| Compound | Case | Method | Remark | A_iso(²⁹Si) [MHz] | Anisotropic ²⁹Si hyperfine constant b (A∥ = a + 2b) [MHz] |
|---|---|---|---|---|---|
| silicon (Si) | defect pair of a B substitutional and interstitial Mn, charge 0, spin 2, about Cs symmetry, nucleus: Si with 4 Si at 2.35 to 2.46 Å and 1 Mn at 2.46 Å, 2.46 Å from the atom with the most spin, mean of 2 alike | HSE | the isotropic part lacks core polarization | 5.29 | 1.39 |